DFT results

1. Mn1 Pt2 Zr1, (100) surface slab, thickness of about 8 Å, with substitution of the outermost Mn by Fe: r2SCAN meta-GGA (remark: doubtful) work function Φ 4.29 eV
2. LaAu4 in I4/mmm, (001) surface, 7.2 Å film: GGA-PBEsol work function Φ 3.80 eV
3. monoclinic Ag5 Ga6 Mg1 in No. 12, (010) surface plane, thickness t = 4.4 Å: DFT-LDA work function Φ 4.79 eV
4. tetragonal Bi1 Mg2 Pd1 in No. 123, (110) surface plane, thickness t = 4.6 Å: r2SCAN meta-GGA work function Φ 3.90 eV